First-principles data

crystal, system, functional, remark, result
symmetric Σ17 (530) [001] tilt boundary in body-centered cubic niobium, -, r2SCAN, not checked against measurements; may depend on the cell's size, "ideal fracture energy referenced to plain, relaxed crystal surfaces 3.66 J m⁻²"
"InAs:Cd (F-43m, N_Cd = 5.6×10²⁰ cm⁻³, 3.12% of In sites)", "periodic array of neutral dopants, at the undoped r2SCAN+rVV10 lattice, no spin-orbit coupling", TASK on r²SCAN geometries, the same calculation in HSE06 missed its lab check, "calculated bandgap shift upon doping, measured between the host-like band edges 0.000 eV"
amorphous oxide with a metal composition of In:Ga:Zn = 10:1:1, "In atom (bonded to 5 O; to 6 O without the defect; 2.29 Å from the defect) at an O vacancy (charge 0; the missing O was bonded to 4 In; nearest metals In at 1.9 Å, In at 2.1 Å, In at 2.3 Å, In at 2.3 Å and In at 3.4 Å)", r2SCAN, "such values missed their lab check, which had only other elements; a learned potential made the glass", ¹¹⁵In NMR quadrupolar coupling parameter C_Q 157 MHz; electric-field-gradient (EFG) asymmetry η 0.37
gaseous HfI3, name: hafnium triiodide, CCSD(T)//ωB97X-D3(BJ), not checked against measurements; a ground state's spin is unsure, electron affinity (adiabatic) 1.45 eV